## C14H13AgClN5O4 (P21/m)
r2SCAN+rVV10 results
electron effective mass along a direction 13° from [10−1]: 0.70 mₑ
electron effective mass along a direction 5° from [101]: 5.2 mₑ

## rhombohedral La7BBr12 (R-3)
r2SCAN+rVV10 results
m_n* parallel to the (001) plane: 3.0 mₑ
m_e*[001]: 0.47 mₑ

## TlAg2MoBr8 (P-1)
r2SCAN+U+rVV10 results
electron effective mass along a direction 16° from [1−1−1]: 1.2 mₑ
electron effective mass along a direction 14° from [1−11]: 1.7 mₑ
electron effective mass along a direction 7° from [110]: 6.9 mₑ

## monoclinic NiCuLi2O4 (C2/c)
r2SCAN+U results
b-axis electron effective mass: 2.2 mₑ
electron effective mass along a direction 7° from [10−1]: 2.5 mₑ
electron effective mass along a direction 15° from [101]: 4.7 mₑ

## triclinic C10H10F2O6 (P-1)
r2SCAN+rVV10 results
effective electron mass at 16° to the a direction: 6.9 mₑ
electron effective mass along a direction 19° from [11−1]: 27 mₑ
electron effective mass along a direction 11° from [1−1−1]: 38 mₑ

## rhombohedral V2Ni2BaO8 (R-3)
r2SCAN+U results
m_n* parallel to the (001) plane: 4.3 mₑ
m_e*[001]: 36 mₑ

## CaNbSi2O7 (C2)
DFT-r2SCAN results
m_e* (16° from c*): 4.6 mₑ
effective electron mass at 16° to the a direction: 7.2 mₑ
b-axis electron effective mass: 7.5 mₑ

## SrLa2RhO6 (P21/c)
DFT-r2SCAN results
effective electron mass at 6° to the a direction: 11 mₑ
b-axis electron effective mass: 29 mₑ
m_e* (6° from c*): 33 mₑ

## orthorhombic ordered SrBr0.5Cl1.5 (Amm2)
r2SCAN+rVV10 results
electron effective mass along the a axis: 0.40 mₑ
m_e*[001]: 0.47 mₑ
b-axis electron effective mass: 0.48 mₑ

## monoclinic Mn3O6H (Cm)
r2SCAN+U results
m_e* (34° from c*): 1.7 mₑ
b-axis electron effective mass: 2.5 mₑ
electron effective mass along a direction 17° from [10−1]: 37 mₑ

## rhombohedral HfMn2CaO6 (R3)
r2SCAN+U results
m_n* parallel to the (001) plane: 2.2 mₑ
m_e*[001]: 1.9 mₑ

## monoclinic C5H6ClN3O (P21/c)
r2SCAN+rVV10 results
electron effective mass along the a axis: 2.6 mₑ
out-of-plane (⊥ ab) electron effective mass m*: 27 mₑ

## monoclinic TlCs3Br4 (P2/c)
r2SCAN+rVV10 results
effective mass m_n* for electrons 16° away from the c axis: 0.61 mₑ
b-axis electron effective mass: 0.92 mₑ
m_e* at 16° from the (100) plane normal: 1.2 mₑ

## monoclinic Pu2AgTlCl8 (P2/m)
r2SCAN+rVV10 results
b-axis electron effective mass: 33 mₑ
effective electron mass at 9° to the a direction: 42 mₑ

## triclinic C14H12O5S (P-1)
r2SCAN+rVV10 results
electron effective mass along the a axis: 7.4 mₑ

## monoclinic ZnNa2PH (P21/m)
DFT-r2SCAN results
b-axis electron effective mass: 0.35 mₑ
m_e* at 13° from the (100) plane normal: 0.49 mₑ
effective mass m_n* for electrons 13° away from the c axis: 1.4 mₑ

## orthorhombic C4H3N3O4Zn (Pca21)
r2SCAN+rVV10 results
m_e*[001]: 18 mₑ
b-axis electron effective mass: 26 mₑ
electron effective mass along the a axis: 50 mₑ

## Rb3Bi2Cl9 (P321)
r2SCAN+rVV10 results
m_n* parallel to the (001) plane: 0.77 mₑ
m_e*[001]: 0.83 mₑ

## triclinic Ta2Mg2O7 (P-1)
DFT-r2SCAN results
effective mass m_n* for electrons 11° away from the c axis: 0.95 mₑ
electron effective mass along a direction 17° from [1−10]: 2.1 mₑ
electron effective mass along a direction 23° from [110]: 5.6 mₑ

## trigonal GaInNiF6 (P312)
r2SCAN+U results
m_n* parallel to the (001) plane: 4.5 mₑ
m_e*[001]: 3.6 mₑ

## trigonal VIrPdO6 (P-31c)
DFT-r2SCAN results
m_n* parallel to the (001) plane: 1.5 mₑ
m_e*[001]: 0.41 mₑ

## monoclinic YTl4Cl7 (C2/m)
r2SCAN+rVV10 results
b-axis electron effective mass: 0.52 mₑ
effective mass m_n* for electrons 25° away from the c axis: 0.77 mₑ
electron effective mass along a direction 18° from [101]: 2.6 mₑ

## TlNbOCl4 (C2)
r2SCAN+rVV10 results
m_e*[001]: 0.64 mₑ
b-axis electron effective mass: 1.6 mₑ

## monoclinic C14H10Ag2N2O9 (C2/c)
r2SCAN+rVV10 results
b-axis electron effective mass: 1.2 mₑ
effective mass m_n* for electrons 2° away from the c axis: 6.7 mₑ

## Ga2Se3 (P6122)
r2SCAN+rVV10 results
m_n* parallel to the (001) plane: 0.17 mₑ
m_e*[001]: 0.21 mₑ

## Ca3MgS4 (P4/mmm)
DFT-r2SCAN results
m_n* parallel to the (001) plane: 0.32 mₑ
m_e*[001]: 9.5 mₑ

## monoclinic TiGa2O5 (C2/c)
DFT-r2SCAN results
b-axis electron effective mass: 0.94 mₑ
m_e*[001]: 1.1 mₑ
effective electron mass along a*: 43 mₑ

## K3TiBr7 (Cm)
r2SCAN+rVV10 results
b-axis electron effective mass: 6.4 mₑ
conduction-band effective mass along the [10−1] axis: 7.7 mₑ
electron effective mass along a direction 13° from [101]: 8.8 mₑ

## rhombohedral TmNa3Cl6 (R-3)
r2SCAN+rVV10 results
m_n* parallel to the (001) plane: 4.2 mₑ
m_e*[001]: 7.3 mₑ

## orthorhombic MnCaSrS3 (Pnma)
DFT-r2SCAN results
b-axis electron effective mass: 0.66 mₑ
electron effective mass along the a axis: 0.89 mₑ
m_e*[001]: 1.2 mₑ

## monoclinic Na2Lu3Te4O12I3 (P2/c)
DFT-r2SCAN results
m_e* (7° from c*): 0.89 mₑ
effective electron mass at 7° to the a direction: 1.4 mₑ
b-axis electron effective mass: 6.3 mₑ

## hexagonal ZnMnRbH6 (P-6m2)
DFT-r2SCAN results
m_n* parallel to the (001) plane: 1.3 mₑ